First-principles data

Task: estimate the r²SCAN+rVV10 result for a C atom occupying a N lattice site (site 3 of 4) in Hf6ZrN7 (space group C2/m, #12) (on 1 of 21 sublattice sites) (remark: doubtful: it includes the strain energy of another functional's geometry).
Answer: substitutional energy 1.10 eV